First-principles data

a free-standing (101) film of 8 cation layers cut from polar orthorhombic (Pca21) HfO2, polar axis c, bare
functional: r2SCAN+rVV10
remark: not checked against measurements; it may have no barrier to the lower form; only metastable
polar displacement in the film's middle as a share of the bulk's (along the bulk's direction): 56 %
polar displacement of the cations relative to the anions in the film's middle (in-plane magnitude): 0.162 Å
polar displacement of the cations relative to the anions in the film's middle (toward the positive face): 0.070 Å

freestanding (111)-oriented ZrO$_2$ thin film 10 cation layers thick, cut from the ferroelectric orthorhombic Pca2_1 phase, bulk polarization along c, pristine surfaces
functional: r2SCAN+rVV10
remark: not checked against measurements
polar displacement in the film's middle as a share of the bulk's (along the bulk's direction): 71 %
polar displacement of the cations relative to the anions in the film's middle (in-plane magnitude): 0.212 Å
polar displacement of the cations relative to the anions in the film's middle (toward the positive face): 0.060 Å

freestanding (111)-oriented Hf$_{0.5}$Zr$_{0.5}$O$_2$ thin film 5 cation layers thick, cut from the ferroelectric orthorhombic Pca2_1 phase, c as the polar axis, Hf and Zr alternating plane by plane, 45 Å² slab cell with 2 × (F replacing O on its negative face plus F⁻ added on its positive face)
functional: r2SCAN+rVV10
remark: not checked against measurements; it may have no barrier to the lower form; only metastable
polar displacement in the film's middle as a share of the bulk's (along the bulk's direction): 181 %
polar displacement of the cations relative to the anions in the film's middle (in-plane magnitude): 0.419 Å
polar displacement of the cations relative to the anions in the film's middle (toward the positive face): 0.315 Å